formula & symmetry & system & method & remark & length of the most stretched Re–Re bond at 27.5% tensile strain [Å] \\
\hline
Re & P6$_{3}$/mmc & stretched along [10$\bar{1}$0], otherwise unconstrained & r2SCAN & in r2SCAN the structure is unstable, or nearly so, even before it's strained & 3.324 \\